1. Cu3Au-type TiPt3, -2% uniaxial strain along [111]: optB86b-vdW density of states within about 0.2 eV of the Fermi level 0.467 states/eV per atom, mean Fermi velocity 2.440 10⁵ m/s, energy relative to the unstrained cell 7.328 meV/atom, uniaxial stress, positive in tension -7.708 GPa
2. tetragonal Ni5SiAs in P4/mmm, +0.5% uniaxial strain along [001]: HSE03 density of states within about 0.2 eV of the Fermi level 0.429 states/eV per atom, energy relative to the unstrained cell 0.071 meV/atom, uniaxial stress, positive in tension 0.558 GPa